Calculated properties

WC gives CoIn₂Cu in P4/mmm (remark: not the ground state) a density of states N(E) averaged over approximately E_F ± 0.2 eV of 0.429 states/eV per atom, a ⟨v_F⟩ of 5.519 10⁵ m/s, a spin polarization P close to the Fermi level of -19.00 % and a largest single-site spin moment (m_max) of 0.767 μB. rSCAN gives Ga₄NP₂As in Pmm2 a density of states N(E) averaged over approximately E_F ± 0.4 eV of 0.020 states/eV per atom.